First-principles data

RhPtGe in F4̄3m, no. 216, (1 1 0) face, 4.1 Å thick
functional: MS-PBEl
density of states within about 0.2 eV of the Fermi level: 1.037 states/eV per atom

HfNb₂V₃N₆ in P3m1, no. 156, Zr-for-Nb substitution (site 2 of 2), site fraction 1/8
functional: GGA-PBEsol
density of states within about 0.4 eV of the Fermi level: 0.401 states/eV per atom

Au₄In₅Sn₃ in I4̄2m, no. 121
functional: r²SCAN+SOC
remark: doubtful: it includes the strain energy of another functional's geometry
formation energy: -0.2 eV per atom

FePd₈ in I4/mmm, no. 139, neutral O in an interstitial position, 27-atom host supercell
functional: GGA-PBEsol
remark: doubtful
net spin moment of the cell: 15.82 μB

MgCoCrS₄ in Imma, no. 74, neutral antisite Cr on the Co sublattice, 28-atom host supercell
functional: MN15
calculated widest gap near the Fermi level: 2.994 eV
calculated gap between filled and empty levels: 2.994 eV
net spin moment of the cell: 15 μB
largest spin moment on one atom: 3.218 μB

Ga3AlN2Sb2 in P1, neutral Sb-on-Ga antisite (site 6 of 6), 32-atom cell
functional: HSE
density of states within about 0.4 eV of the Fermi level: 0.169 states/eV per atom

InSb-I, Pt-for-In substitution, site fraction 1/16
functional: DFT-LDA
remark: doubtful: it includes the strain energy of another functional's geometry
substitution energy: 0.5 eV

In₃Ga₅P₅As₃ in Pmm2, no. 25, neutral missing In atom (next to 2 As and 2 P), 32-atom supercell, elemental reference states
functional: DFT-LDA
remark: doubtful: it includes the strain energy of another functional's geometry
formation energy: 2.5 eV